Computed values

MgAg5Cd4 (P4/mmm) by DFT-PBE (remark: doubtful: it includes the strain energy of another functional's geometry) -> energy of formation -0.08 eV per atom
Na3LiSb2Nb2O12 (R3) by MACE-MPA-0 (machine-learned potential) -> energy of formation -2.16 eV per atom
Sc6In2CN (Fm-3m) by DFT (LDA) (remark: doubtful: it includes the strain energy of another functional's geometry) -> energy of formation -1.05 eV per atom
MgPb (Pmma) by PET-MAD-S 1.6 (machine-learned potential) (remark: doubtful) -> energy of formation -0.06 eV per atom